the AgGaGeSe4 (110) surface (I-4, #82) (terminated by Se over Ge, from the bulk band edges) was studied in r2SCAN+rVV10, where its CBM depth below vacuum equals 4.41 eV.